Crystal; Case; Theory; Remark; Result
wurtzite gallium(III) nitride; Ga-on-N antisite, total magnetic moment 3 μB for q = +1 and 2 μB for q = 0; hybrid DFT (HSE06); "from an extrapolated curve; such barriers missed their lab check, and real ones can be far lower"; classical capture barrier from the configuration-coordinate curves (electron capture at charge +1) 0.09 eV
aqueous conversion of [Co(C3H4N2)(OH)(H2O)4]⁺ (octahedral, quartet, ligand bound by 1 ring N, protonated at ring N) to [Co(C3H3N2)(H2O)5]⁺ (octahedral, quartet, ligand bound by 1 ring N); "balanced by liquid water; ligand, in any protonation state: pyrazole"; ωB97M-V/SMD//B3LYP-D4 with no outer waters; not checked against measurements; standard Gibbs energy change at 25 °C 8.1 kJ/mol
dissociation of adsorbed C2H5 to adsorbed C2H4 and H on Sc/Si-terminated ScSi(010) (unit cell with c < a < b); -; harmonic transition-state theory on rev-vdW-DF2; this method missed its lab check on barriers; "log10 of the forward rate constant in s⁻¹ (200 °C) 5.3; log10 of the forward rate constant in s⁻¹ (300 °C) 6.7; log10 of the forward rate constant in s⁻¹ (400 °C) 7.7; log10 of the backward rate constant in s⁻¹ (300 °C, per site at unit coverages) 8.8"
Hf0.75Zr0.25O2 in the polar orthorhombic phase (space group Pca2_1, No. 29) with uncompensated V_O on 1.56% of O sites; cell and ions relaxed to zero stress, single Hf24Zr8O63 SQS cell; DFT-PBEsol; not checked against measurements; "Hill bulk modulus 213 GPa; Hill shear modulus 109 GPa"
charge-compensated W-doped polar orthorhombic HfO2 (Pca2_1) with W on 6.25% and vacancies on 3.12% of the cation sites; unstressed, one Hf29W2O64 special quasi-random structure, single-domain, long axis labelled 1, positive 3 along the polarization relative to the fluorite parent phase; DFT (r2SCAN); not checked against measurements; "piezoelectric constant d33 -3.1 pm/V; piezoelectric constant d31 -11.4 pm/V; piezoelectric constant d32 -2.4 pm/V; piezoelectric constant d15 -6.6 pm/V; piezoelectric constant d24 4.2 pm/V; piezoelectric constant d33,f of a clamped film (along c) -5.89 pm/V"
gas-phase elimination of atomic fluorine from RuF3(NH2)⁺ yielding RuF2(NH2)⁺; -; ωB97M-V//ωB97X-D3(BJ); not checked against measurements; dissociation energy at 0 K 2.64 eV
N on O's site in amorphous In-Ga-Zn oxide (In:Ga:Zn = 2:1:1); at an O site originally bonded to Ga at 1.87 Å, In at 2.05 Å, In at 2.14 Å, Fermi level at the conduction band minimum, against ½N2 and ½O2; DD-PBE0; "a learned potential made the glass; not checked against measurements, and a related check on crystals missed; a single hole may be bound too weakly; one site in one model"; formation energy (charge 0) 4.57 eV
a-InGaZnO4 model prepared by cooling at 270 K/ps; "O atom (bonded to 3 Ga; 3.02 Å from the defect) at an O vacancy holding one H (charge +1; as H on metal; the missing O was bonded to 2 In and 1 Ga; nearest metals Ga at 1.5 Å, In at 2.2 Å, In at 2.7 Å, Ga at 3.5 Å and Ga at 3.6 Å)"; DFT (r2SCAN); "not checked against measurements; a learned potential made the glass; without the cell's charged background, about 0.2 eV higher per unit of positive charge; with the core hole its sign may differ"; "initial-state O 1s binding-energy shift (relative to its element's mean in the defect-free film) 0.57 eV; initial-state O 1s binding-energy shift (relative to the same atom without the defect) -0.34 eV"